Compound, Space group, System, Functional, Remark, Result
Ru2Al3, #139, "Y incorporated on the Al sublattice, lowest-energy inequivalent site, rich limits bounded by the elemental phases or spontaneous vacancy formation, competing compounds not considered", RPBE on r²SCAN geometries, not checked against measurements, "defect formation energy of dissolved Y, Ru-rich chemical potentials, bulk Y reference 0.26 eV; defect formation energy of dissolved Y, Al-rich chemical potentials, bulk Y reference 1.38 eV"
polar orthorhombic (Pca21) HfO2 with Eu on 6.25% of the cation sites and compensating vacancies on 1.56% of the O sites, -, "stress-free, one quasi-random Hf30Eu2O63 cell, uniform polarization reversal through the tetragonal structure", DFT (r2SCAN), the same calculation in r2SCAN+rVV10 missed its lab check; the tetragonal structure is distorted; real films switch at far lower fields, "ideal coercive field from the steepest point of the switching energy profile, forward 15.2 MV/cm; intrinsic coercive field from max. dE/dP along the path, backward switching 11.1 MV/cm"